DFT results

S substituting for N (next to 4 Al) in Sc2Al3N5 (space group Imm2) (1 in 25) was studied in vdW-DF-cx, where its calculated largest eigenvalue gap in the neighborhood of the Fermi level equals 2.575 eV and its calculated E_gap (HOMO-LUMO) equals 0.000 eV.